Relaxed structures from a DFT study of these cases:
- an N vacancy with added F near the interface of Al2SiO5 on GaN(0001)
- an N vacancy near the interface of Al2SiO5 on GaN(0001)

They can include metastable forms and reference structures, such as a clean host or a free molecule. Learned potentials proposed many of the starting structures, and made any amorphous part.

A periodic cell (Al30FGa75H4N74O76Si15, charge +1, net moment 1 μB), relaxed in r2SCAN:
275
Lattice="11.4785 0 0 -0.4415 11.47 0 0.5053 -0.5656 23.5528" pbc="T T T"
N 3.579 0.909 0.019
N 2.663 3.963 0.036
N 7.216 8.567 0.016
N 0.998 10.131 0.023
N 0.439 1.669 0.069
N 8.049 5.544 0.081
N 10.316 7.834 0.059
N 9.368 10.856 0.068
F 1.807 7.055 0.248
Ga 8.445 0.718 0.506
Ga 5.375 1.489 0.498
Ga 5.846 9.84 0.539
Ga 10.637 3.006 0.636
Ga 7.53 3.724 0.559
Ga 4.469 4.509 0.604
Ga 9.85 5.994 0.631
Ga 6.677 6.8 0.622
Ga 2.817 10.557 0.617
Ga 2.237 2.162 0.68
Ga 3.814 7.599 0.687
Ga 8.896 9.074 0.717
Ga -0.358 11.392 0.729
Ga 1.344 5.078 0.768
Ga 0.469 8.47 0.797
N 8.466 0.68 2.477
N 5.388 1.438 2.473
N 7.581 3.734 2.515
N 5.834 9.87 2.507
N 2.283 2.19 2.601
N 10.673 2.987 2.577
N 4.487 4.494 2.56
N 1.409 5.267 2.643
N 9.815 6.036 2.573
N 6.701 6.798 2.574
N 3.622 7.566 2.593
N 8.933 9.087 2.626
N 2.748 10.611 2.564
N -0.353 11.371 2.637
N 0.544 8.342 2.661
Ga 6.709 0.178 3.17
Ga 3.64 0.924 3.207
Ga 8.895 2.46 3.18
Ga 5.821 3.217 3.173
Ga 2.753 3.969 3.25
Ga 8.027 5.516 3.193
Ga 4.949 6.265 3.224
Ga 7.138 8.584 3.212
Ga 4.082 9.361 3.226
Ga 9.338 10.888 3.236
Ga 0.514 1.704 3.253
Ga 11.104 4.755 3.265
Ga 1.877 7.053 3.263
Ga 10.238 7.806 3.276
Ga 1.003 10.139 3.292
N 6.718 0.171 5.128
N 8.921 2.456 5.13
N 5.829 3.224 5.125
N 8.043 5.519 5.142
N 3.628 0.925 5.158
N 0.533 1.691 5.192
N 2.742 3.978 5.183
N 11.132 4.752 5.188
N 4.945 6.28 5.16
N 1.867 7.055 5.192
N 10.259 7.821 5.202
N 7.152 8.586 5.158
N 4.071 9.35 5.167
N 0.989 10.122 5.216
N 9.362 10.88 5.174
Ga 11.565 -0.091 5.848
Ga 8.479 0.682 5.798
Ga 5.393 1.446 5.783
Ga 2.305 2.194 5.829
Ga 10.68 2.964 5.805
Ga 7.595 3.729 5.772
Ga 4.513 4.497 5.798
Ga 1.427 5.264 5.816
Ga 9.805 6.03 5.804
Ga 6.71 6.795 5.787
Ga 3.642 7.565 5.819
Ga 0.552 8.337 5.847
Ga 8.916 9.096 5.815
Ga 5.832 9.861 5.81
Ga 2.759 10.62 5.848
N 8.5 0.68 7.745
N 5.388 1.454 7.726
N 10.697 2.966 7.747
N 7.605 3.727 7.721
N 4.506 4.504 7.74
N 9.828 6.032 7.736
N 6.708 6.793 7.73
N 11.566 -0.101 7.805
N 2.305 2.193 7.788
N 1.434 5.27 7.754
N 3.647 7.563 7.756
N 0.57 8.353 7.792
N 8.93 9.087 7.76
N 5.827 9.859 7.759
N 2.755 10.611 7.802
Ga 6.721 0.188 8.349
Ga 8.049 5.525 8.32
Ga 3.65 0.92 8.416
Ga 0.525 1.689 8.405
Ga 8.935 2.466 8.38
Ga 5.83 3.238 8.364
Ga 2.751 3.995 8.393
Ga 11.149 4.75 8.363
Ga 4.947 6.278 8.404
Ga 1.892 7.053 8.399
Ga 10.275 7.818 8.374
Ga 7.158 8.574 8.379
Ga 9.35 10.86 8.434
Ga 4.072 9.324 8.452
Ga 0.995 10.136 8.478
N 8.075 5.538 10.243
N 6.725 0.213 10.27
N 8.953 2.48 10.34
N 5.828 3.256 10.308
N 11.166 4.743 10.309
N 1.906 7.048 10.329
N 10.317 7.803 10.308
N 7.152 8.56 10.317
N 3.659 0.918 10.378
N 0.514 1.684 10.367
N 2.742 3.998 10.357
N 4.944 6.258 10.355
N 4.073 9.297 10.416
N 9.32 10.842 10.412
N 0.995 10.17 10.487
Ga 5.428 1.458 10.932
Ga 2.302 2.197 10.878
Ga 7.606 3.785 10.862
Ga 1.431 5.292 10.94
Ga 9.833 6.031 10.852
Ga 6.722 6.77 10.892
Ga 0.592 8.323 10.936
Ga 5.856 9.877 10.908
Ga 11.499 -0.077 11.042
Ga 8.453 0.7 10.959
Ga 10.704 2.994 10.976
Ga 4.509 4.503 11.009
Ga 8.921 9.005 11.016
Ga 3.647 7.509 11.12
Ga 2.822 10.607 11.123
H 9.047 8.622 12.491
O 6.035 10.346 12.617
O 2.284 2.049 12.748
O 7.591 3.819 12.715
O 9.782 5.656 12.695
O 6.829 6.392 12.677
O 1.019 8.243 12.737
O 8.389 1.065 12.829
O 5.514 1.795 12.801
O 1.16 5.468 12.832
O 11.125 0.345 12.899
O 11.123 3.14 12.883
O 4.19 4.154 12.866
O 3.594 7.043 12.903
O 3.311 10.647 12.905
Al 7.167 2.242 13.422
Al 0.646 1.757 13.498
Al 3.924 2.244 13.54
Al 11.132 4.82 13.469
Al 8.186 5.429 13.504
Al 2.16 6.623 13.761
Al 9.551 0.161 13.862
O 8.195 10.066 14.003
Si 6.506 10.069 14.091
Si 0.62 8.847 14.179
Al 6.358 7.063 14.27
Si 4.314 4.768 14.393
Si 2.904 10.881 14.426
O 10.56 8.844 14.505
O 1.401 10.216 14.513
O 8.136 7.046 14.594
O 5.951 8.664 14.633
O 3.55 0.996 14.771
O 5.534 5.65 14.848
Al 8.885 8.613 14.836
O 8.71 4.53 14.925
O 2.881 5.339 15.016
O 1.237 7.548 15.044
O 7.273 2.365 15.098
O 4.267 3.241 15.053
O 6.588 -0.295 15.178
O 0.853 1.69 15.152
O 11.157 5.289 15.228
O 9.759 0.714 15.451
O 3.629 10.338 15.846
Si 9.74 4.839 16.05
Al 0.088 6.804 16.334
O 8.628 9.151 16.434
Al 3.945 2.199 16.502
Si 6.833 2.433 16.587
Al 1.196 1.2 16.717
Al 5.274 11.01 16.652
O 5.516 1.438 16.831
Al 2.515 4.715 16.767
Al 9.504 1.085 17.046
O 10.003 3.563 17.016
O 9.719 6.228 16.95
O 0.805 10.854 16.96
O 1.428 3.337 17.071
O 6.576 3.87 17.215
O 1.494 6.106 17.2
O 2.862 1.098 17.347
O 11.278 8.251 17.277
Al 2.709 10.756 17.378
O 3.9 3.799 17.54
O 4.06 6.858 17.451
O 7.894 1.625 17.6
O 6.748 6.809 17.795
Si 8.168 9.621 17.849
O 6.566 10.069 17.785
Al 11.453 3.283 17.939
Si 0.463 9.543 17.879
O 11.193 1.431 17.986
Al 2.496 7.387 17.98
O 2.094 9.131 18.009
O 9.407 -0.376 18.234
Al 8.456 6.766 18.218
O 4.271 10.818 18.213
Al 5.418 4.063 18.506
Si 5.312 6.953 18.484
O 8.51 8.427 18.886
Al 5.455 10.069 19.242
O 11.304 10.168 19.204
Al 10.768 0.088 19.296
O 8.783 5.393 19.317
Al 7.489 1.761 19.424
O 11.276 4.186 19.434
O 4.99 8.309 19.376
O 5.189 5.585 19.474
O 9.105 2.635 19.597
O 6.106 2.819 19.595
O 2.088 6.939 19.56
Si 9.647 4.181 19.811
O 7.138 0.061 19.973
O 10.63 0.886 20.919
Si 2.305 6.27 20.928
O 2.31 4.655 21.061
O 5.303 10.052 21.104
O 1.755 -0.331 21.315
O 1.344 2.554 21.312
O 9.439 7.211 21.338
O 2.842 8.991 21.261
O 7.985 9.753 21.333
O 7.575 1.988 21.354
O 4.543 2.527 21.409
O 10.017 3.919 21.43
O 6.262 7.427 21.372
O 0.16 8.748 21.441
Al 9.364 2.167 21.541
Si 6.152 2.919 21.511
Al 0.429 4.206 21.467
O 6.557 4.475 21.465
Al 5.508 5.845 21.49
O 0.603 6.201 21.488
O 3.788 6.653 21.543
Al 4.537 8.431 21.453
Si 6.747 10.765 21.483
Al 2.998 3.168 21.742
Al 7.899 8.032 21.665
Al 0.772 0.981 21.779
Si 1.501 9.621 21.792
Si 10.927 7.376 21.873
H 4.041 0.346 22.55
H 8.541 4.992 22.614
H 9.876 10.217 22.601
N 7.178 -0.351 23.244
N 9.428 1.931 23.423
N 6.263 2.699 23.419
N 11.686 4.203 23.457
N 5.419 5.707 23.515
N 4.594 8.728 23.458

A periodic cell (Al30FGa75H4N74O76Si15, charge +2), relaxed in r2SCAN:
275
Lattice="11.4785 0 0 -0.4415 11.47 0 0.5053 -0.5656 23.5528" pbc="T T T"
N 0.496 1.692 0.043
N 10.381 7.811 0.038
N 3.619 0.915 0.053
N 8.089 5.571 0.116
N 7.3 8.624 0.051
N 9.438 10.877 0.064
N 5.044 6.324 0.182
F 1.905 7.061 0.265
Ga 8.486 0.708 0.52
Ga 5.409 1.504 0.53
Ga 10.659 2.981 0.648
Ga 7.571 3.742 0.579
Ga 5.901 9.861 0.558
Ga 2.858 10.561 0.601
Ga 2.286 2.199 0.663
Ga 4.515 4.523 0.659
Ga 1.373 5.086 0.723
Ga 9.899 6.014 0.658
Ga 9.005 9.087 0.708
Ga -0.277 11.4 0.692
Ga 6.82 6.88 0.75
Ga 3.861 7.646 0.77
Ga 0.519 8.459 0.759
N 8.505 0.681 2.487
N 5.429 1.45 2.497
N 7.62 3.748 2.534
N 5.875 9.88 2.527
N 2.323 2.212 2.588
N 10.706 2.979 2.585
N 4.523 4.508 2.598
N 1.446 5.275 2.61
N 9.857 6.044 2.596
N 3.66 7.58 2.647
N 0.591 8.345 2.635
N 8.994 9.1 2.627
N 2.791 10.617 2.558
N -0.299 11.38 2.611
N 6.771 6.825 2.661
Ga 6.748 0.188 3.187
Ga 3.671 0.935 3.202
Ga 0.558 1.705 3.245
Ga 8.929 2.462 3.191
Ga 5.861 3.227 3.196
Ga 8.084 5.518 3.235
Ga 7.202 8.623 3.245
Ga 9.396 10.9 3.229
Ga 2.78 3.985 3.256
Ga 11.148 4.754 3.257
Ga 4.997 6.281 3.253
Ga 1.903 7.055 3.268
Ga 10.291 7.818 3.279
Ga 4.121 9.384 3.251
Ga 1.044 10.14 3.277
N 6.748 0.18 5.138
N 8.95 2.462 5.134
N 5.86 3.233 5.138
N 3.654 0.934 5.152
N 0.566 1.696 5.183
N 2.768 3.988 5.184
N 11.167 4.756 5.179
N 8.078 5.523 5.17
N 4.978 6.291 5.179
N 1.893 7.059 5.194
N 10.295 7.829 5.203
N 7.19 8.605 5.18
N 4.103 9.362 5.182
N 1.02 10.125 5.203
N 9.399 10.89 5.167
Ga 11.6 -0.085 5.844
Ga 8.513 0.687 5.801
Ga 5.418 1.453 5.787
Ga 2.333 2.202 5.829
Ga 10.712 2.969 5.801
Ga 7.626 3.732 5.788
Ga 4.539 4.506 5.806
Ga 1.453 5.271 5.824
Ga 9.844 6.036 5.81
Ga 6.745 6.808 5.8
Ga 3.667 7.574 5.827
Ga 8.957 9.107 5.824
Ga 5.863 9.872 5.827
Ga 0.583 8.345 5.853
Ga 2.784 10.629 5.851
N 8.523 0.682 7.742
N 5.408 1.457 7.725
N 10.719 2.97 7.74
N 7.626 3.729 7.727
N 4.524 4.509 7.74
N 9.853 6.037 7.737
N 6.73 6.8 7.737
N 11.591 -0.098 7.797
N 2.326 2.197 7.783
N 1.453 5.276 7.755
N 3.663 7.569 7.76
N 0.591 8.358 7.793
N 8.955 9.091 7.763
N 5.848 9.863 7.768
N 2.774 10.615 7.801
Ga 8.072 5.53 8.323
Ga 6.744 0.193 8.35
Ga 3.668 0.923 8.416
Ga 0.544 1.692 8.402
Ga 8.958 2.467 8.381
Ga 5.848 3.242 8.364
Ga 2.769 4 8.394
Ga 11.168 4.752 8.368
Ga 4.965 6.285 8.406
Ga 1.91 7.058 8.407
Ga 10.298 7.821 8.381
Ga 7.181 8.579 8.387
Ga 9.373 10.864 8.433
Ga 4.089 9.329 8.46
Ga 1.015 10.139 8.484
N 8.086 5.542 10.242
N 6.74 0.214 10.265
N 8.965 2.481 10.335
N 5.838 3.258 10.3
N 11.173 4.743 10.309
N 1.912 7.05 10.334
N 10.328 7.804 10.312
N 7.166 8.564 10.323
N 3.669 0.917 10.374
N 0.523 1.683 10.36
N 2.749 3.999 10.35
N 4.951 6.264 10.351
N 4.082 9.299 10.42
N 9.332 10.845 10.402
N 1.005 10.169 10.488
Ga 5.44 1.458 10.919
Ga 2.309 2.198 10.869
Ga 7.616 3.786 10.856
Ga 1.437 5.291 10.943
Ga 9.842 6.031 10.858
Ga 6.729 6.771 10.89
Ga 0.601 8.323 10.948
Ga 5.867 9.88 10.91
Ga 11.507 -0.078 11.039
Ga 8.467 0.702 10.956
Ga 10.714 2.993 10.975
Ga 4.518 4.506 11.002
Ga 8.936 9.01 11.019
Ga 3.654 7.509 11.125
Ga 2.831 10.608 11.131
H 9.078 8.653 12.496
O 6.013 10.365 12.616
O 2.281 2.034 12.734
O 7.589 3.812 12.704
O 9.771 5.65 12.698
O 6.804 6.376 12.672
O 8.39 1.06 12.822
O 5.513 1.786 12.781
O 4.177 4.152 12.84
O 1.136 5.47 12.826
O 1.002 8.236 12.755
O 11.114 0.333 12.888
O 11.121 3.13 12.881
O 3.574 7.035 12.904
O 3.281 10.638 12.921
Al 7.164 2.237 13.406
Al 0.641 1.741 13.485
Al 3.924 2.23 13.509
Al 11.117 4.81 13.472
Al 8.168 5.429 13.497
Al 2.129 6.631 13.755
Al 9.54 0.148 13.863
O 8.166 10.062 14.012
Si 6.477 10.066 14.091
Si 0.588 8.84 14.196
Al 6.324 7.052 14.262
Si 4.277 4.757 14.374
Si 2.867 10.868 14.441
O 10.528 8.834 14.521
O 1.363 10.212 14.528
O 8.106 7.042 14.584
O 5.922 8.655 14.613
O 3.542 0.99 14.766
O 5.482 5.653 14.845
Al 8.851 8.607 14.843
O 8.664 4.53 14.922
O 4.259 3.222 15.007
O 2.824 5.299 14.987
O 0.867 1.634 15.13
O 7.245 2.343 15.083
O 1.202 7.536 15.058
O 6.541 -0.313 15.186
O 11.125 5.259 15.241
O 9.743 0.701 15.454
O 3.571 10.331 15.871
Si 9.693 4.814 16.052
Al 11.529 6.782 16.347
Al 3.872 2.125 16.403
O 8.601 9.123 16.449
Si 6.764 2.409 16.556
Al 1.123 1.168 16.721
Al 2.378 4.635 16.694
Al 5.219 10.986 16.655
O 5.451 1.416 16.807
Al 9.431 1.069 17.042
O 1.3 3.289 17.045
O 9.912 3.519 17.001
O 9.695 6.194 16.971
O 0.733 10.825 16.995
O 6.488 3.848 17.18
O 1.487 6.093 17.195
O 4.078 7.238 17.238
O 2.799 1.073 17.332
O 11.25 8.212 17.315
O 3.785 3.756 17.439
Al 2.653 10.738 17.416
O 7.815 1.609 17.582
O 6.744 6.767 17.735
O 6.523 10.061 17.774
Al 11.347 3.232 17.943
Al 2.48 7.417 17.919
Si 0.391 9.525 17.927
Si 8.124 9.611 17.852
O 11.121 1.395 17.986
O 2.019 9.135 18.097
O 9.342 -0.385 18.239
Al 8.437 6.754 18.238
O 4.23 10.806 18.235
Si 5.297 7.114 18.276
Al 5.277 3.992 18.414
O 8.44 8.42 18.903
O 4.866 5.658 19.16
O 11.203 10.137 19.242
Al 10.699 0.079 19.306
O 8.7 5.372 19.343
Al 5.451 10.105 19.261
Al 7.392 1.78 19.392
O 11.166 4.096 19.435
O 5.09 8.316 19.384
O 2.446 6.796 19.516
O 9.008 2.601 19.584
O 5.988 2.822 19.573
Si 9.557 4.144 19.812
O 7.111 0.078 19.96
Si 3.49 5.865 20.189
O 3.081 4.395 20.558
O 10.643 0.932 20.915
O 5.38 10.036 21.131
O 2.976 9.063 21.247
O 1.707 -0.366 21.314
O 9.476 7.285 21.333
O 7.512 1.975 21.362
O 1.351 2.696 21.355
O 9.875 3.861 21.448
O 6.324 4.44 21.424
O 0.329 5.92 21.377
O 6.442 7.456 21.401
Al 4.618 8.425 21.44
O 0.331 8.576 21.397
O 8.08 9.875 21.354
Al 9.309 2.123 21.54
O 4.58 2.186 21.525
Al 11.704 4.2 21.531
O 4.136 6.593 21.495
Si 6.781 10.81 21.491
Si 6.082 2.848 21.56
Al 0.814 1.035 21.742
Al 3.115 3.109 21.676
Al 8.021 8.144 21.673
Si 1.571 9.569 21.744
Si 11.002 7.235 21.802
Al 5.762 5.952 21.913
H 4.116 0.388 22.584
H 9.933 10.241 22.596
H 8.611 5.044 22.65
N 7.206 -0.333 23.27
N 9.436 1.92 23.432
N 6.296 2.726 23.463
N 3.233 3.453 23.536
N 11.675 4.172 23.508
N 4.655 8.723 23.472
N 1.562 9.549 23.55

A periodic cell (Al30FGa75H4N74O76Si15, charge +1, net moment 1 μB), relaxed in r2SCAN:
275
Lattice="11.4785 0 0 -0.4415 11.47 0 0.5053 -0.5656 23.5528" pbc="T T T"
N 3.596 0.905 0.028
N 10.31 7.818 0.03
N 7.222 8.604 0.047
N 1.012 10.11 0.013
N 0.476 1.668 0.052
N 2.709 3.939 0.114
N 8.093 5.541 0.074
N 9.387 10.858 0.063
F 1.908 6.978 0.438
Ga 8.46 0.715 0.497
Ga 5.388 1.501 0.508
Ga 7.573 3.721 0.549
Ga 10.664 2.982 0.645
Ga 4.519 4.505 0.617
Ga 9.877 5.998 0.633
Ga 6.732 6.808 0.626
Ga 5.859 9.864 0.569
Ga 2.818 10.553 0.618
Ga 2.258 2.151 0.695
Ga 3.878 7.59 0.699
Ga 0.484 8.428 0.725
Ga 8.929 9.071 0.706
Ga -0.333 11.387 0.703
Ga 1.37 5.042 0.805
N 8.479 0.676 2.477
N 5.4 1.439 2.486
N 7.606 3.731 2.517
N 5.851 9.876 2.533
N 2.3 2.177 2.62
N 10.694 2.971 2.591
N 4.515 4.492 2.579
N 9.837 6.03 2.583
N 6.735 6.798 2.584
N 3.657 7.563 2.611
N 0.563 8.329 2.617
N 8.957 9.085 2.623
N 2.761 10.606 2.568
N -0.336 11.366 2.621
N 1.428 5.25 2.679
Ga 6.725 0.183 3.181
Ga 3.654 0.916 3.216
Ga 8.913 2.454 3.183
Ga 5.846 3.216 3.181
Ga 8.053 5.512 3.198
Ga 4.979 6.263 3.231
Ga 7.164 8.586 3.212
Ga 4.097 9.358 3.233
Ga 9.357 10.886 3.225
Ga 0.532 1.689 3.26
Ga 2.778 3.959 3.26
Ga 11.12 4.744 3.273
Ga 1.896 7.05 3.254
Ga 10.266 7.804 3.264
Ga 1.01 10.12 3.269
N 6.728 0.173 5.136
N 8.931 2.453 5.134
N 5.844 3.22 5.133
N 8.055 5.515 5.149
N 3.639 0.921 5.167
N 0.544 1.685 5.2
N 2.757 3.972 5.194
N 11.142 4.746 5.196
N 4.96 6.277 5.166
N 1.877 7.054 5.189
N 10.273 7.819 5.195
N 7.165 8.586 5.16
N 4.081 9.349 5.173
N 0.996 10.114 5.201
N 9.372 10.88 5.167
Ga 11.575 -0.098 5.847
Ga 8.491 0.68 5.803
Ga 5.402 1.445 5.793
Ga 2.315 2.191 5.838
Ga 10.69 2.959 5.812
Ga 7.607 3.726 5.782
Ga 4.526 4.494 5.806
Ga 1.439 5.261 5.817
Ga 9.818 6.028 5.806
Ga 6.724 6.794 5.792
Ga 3.653 7.559 5.819
Ga 0.563 8.333 5.847
Ga 8.93 9.094 5.811
Ga 5.844 9.861 5.81
Ga 2.762 10.614 5.848
N 8.503 0.678 7.748
N 5.388 1.452 7.734
N 7.608 3.724 7.729
N 4.512 4.501 7.746
N 9.834 6.031 7.737
N 6.713 6.791 7.732
N 11.569 -0.105 7.803
N 2.309 2.192 7.795
N 10.701 2.965 7.753
N 1.441 5.267 7.755
N 3.651 7.556 7.755
N 0.573 8.35 7.791
N 8.935 9.088 7.757
N 5.835 9.861 7.755
N 2.753 10.608 7.8
Ga 8.055 5.524 8.327
Ga 6.723 0.189 8.359
Ga 3.649 0.915 8.427
Ga 0.527 1.686 8.412
Ga 8.939 2.463 8.39
Ga 5.831 3.236 8.379
Ga 2.757 3.995 8.406
Ga 11.156 4.751 8.372
Ga 4.952 6.274 8.415
Ga 1.896 7.05 8.403
Ga 10.277 7.817 8.378
Ga 7.162 8.573 8.38
Ga 4.077 9.32 8.442
Ga 9.352 10.86 8.441
Ga 0.994 10.132 8.486
N 8.075 5.539 10.248
N 6.716 0.218 10.278
N 8.95 2.481 10.345
N 5.82 3.254 10.318
N 11.169 4.748 10.317
N 1.902 7.048 10.328
N 10.308 7.806 10.31
N 7.149 8.562 10.314
N 3.644 0.911 10.387
N 0.507 1.684 10.37
N 2.745 3.998 10.368
N 4.944 6.254 10.366
N 4.074 9.294 10.39
N 9.312 10.848 10.415
N 0.983 10.166 10.492
Ga 2.292 2.198 10.893
Ga 7.601 3.786 10.866
Ga 9.831 6.033 10.865
Ga 6.721 6.773 10.902
Ga 0.584 8.316 10.942
Ga 5.849 9.875 10.909
Ga 8.442 0.705 10.977
Ga 5.409 1.456 10.951
Ga 10.7 2.998 10.983
Ga 4.507 4.5 11.044
Ga 1.436 5.294 10.962
Ga 8.913 9.01 11.023
Ga 11.489 -0.074 11.059
Ga 3.645 7.518 11.118
Ga 2.819 10.589 11.121
H 9.032 8.649 12.5
O 6.024 10.336 12.616
O 7.569 3.826 12.712
O 9.785 5.664 12.708
O 6.841 6.411 12.687
O 0.964 8.191 12.744
O 8.353 1.08 12.843
O 5.461 1.803 12.809
O 2.242 2.082 12.753
O 11.089 0.364 12.907
O 11.102 3.151 12.882
O 4.178 4.152 12.905
O 1.183 5.457 12.857
O 3.578 7.08 12.894
O 3.329 10.49 12.883
Al 7.116 2.255 13.422
Al 0.617 1.773 13.508
Al 11.141 4.827 13.48
Al 8.183 5.428 13.515
Al 3.873 2.24 13.602
Al 2.158 6.656 13.782
Al 9.511 0.178 13.893
O 8.148 10.088 14.025
Si 6.461 10.078 14.107
Si 0.56 8.835 14.171
Al 6.359 7.053 14.293
Si 4.3 4.764 14.43
O 1.346 10.219 14.42
Si 2.88 10.818 14.379
O 10.504 8.892 14.487
O 8.135 7.043 14.624
O 5.942 8.656 14.649
O 3.459 0.917 14.681
O 5.574 5.6 14.845
O 8.713 4.483 14.903
Al 8.845 8.636 14.864
O 7.118 2.401 15.093
O 4.112 3.256 15.132
O 2.952 5.49 15.059
O 1.163 7.552 15.061
O 6.491 -0.272 15.163
O 0.773 1.729 15.179
O 11.167 5.245 15.248
O 9.723 0.747 15.475
O 3.564 10.286 15.832
Si 9.745 4.756 16.034
Al 0.077 6.758 16.386
O 8.637 9.226 16.442
Al 5.627 -0.38 16.648
Al 1.055 0.845 16.569
Si 6.674 2.447 16.583
Al 3.651 2.367 16.716
O 5.316 1.514 16.846
O 0.738 10.596 16.84
O 10.086 3.371 16.867
O 1.731 3.492 16.94
Al 2.752 4.986 16.889
Al 9.487 1.374 17.012
O 9.703 6.114 16.965
O 6.585 3.897 17.235
O 2.681 0.985 17.308
O 1.49 6.178 17.277
O 11.176 8.142 17.391
Al 2.659 10.663 17.368
O 7.775 1.62 17.541
O 3.974 6.65 17.555
Al 11.694 3.243 17.707
O 3.977 3.871 17.729
O 6.741 6.771 17.77
Si 8.15 9.701 17.85
O 6.534 10.126 17.771
O 11.297 1.395 17.884
Si 0.394 9.436 17.933
O 2.041 9.081 18.12
Al 8.459 6.742 18.248
Al 2.469 7.359 18.193
O 4.209 10.812 18.206
O 9.36 -0.279 18.253
Si 5.324 6.91 18.496
Al 5.518 4.088 18.59
O 8.454 8.452 18.852
Al 10.762 0.146 19.244
O 11.32 4.08 19.183
Al 5.426 10.066 19.215
O 11.277 10.204 19.191
O 8.841 5.319 19.299
O 4.961 8.302 19.283
Al 7.524 1.738 19.386
O 9.152 2.545 19.48
O 5.309 5.6 19.551
O 6.187 2.838 19.651
Si 9.764 4.092 19.686
O 2.131 6.824 19.738
O 7.059 0.093 19.969
O 10.701 0.899 20.9
O 5.32 10.033 21.095
Si 2.358 6.47 21.244
O 1.757 -0.374 21.322
O 1.427 2.605 21.317
O 10.116 3.794 21.318
O 11.604 6 21.29
O 9.337 7.331 21.33
O 2.902 9.019 21.26
O 8.007 9.866 21.348
O 7.644 1.978 21.357
O 4.59 2.709 21.424
O 2.268 4.822 21.432
O 6.298 7.501 21.368
O 0.187 8.666 21.412
Al 9.428 2.127 21.516
Si 6.235 2.964 21.503
O 6.692 4.509 21.508
Al 5.62 5.874 21.486
Al 4.584 8.433 21.511
Si 6.726 10.818 21.476
Al 0.443 4.262 21.559
O 3.976 6.685 21.589
Al 0.85 1.008 21.738
Al 7.88 8.152 21.69
Al 3.031 3.28 21.809
Si 10.848 7.312 21.802
Si 1.508 9.564 21.77
H 4.043 0.334 22.56
H 8.568 4.993 22.606
H 9.895 10.223 22.596
N 7.169 -0.339 23.262
N 9.463 1.919 23.423
N 6.309 2.697 23.425
N 11.699 4.184 23.524
N 5.489 5.701 23.546
N 4.617 8.739 23.501
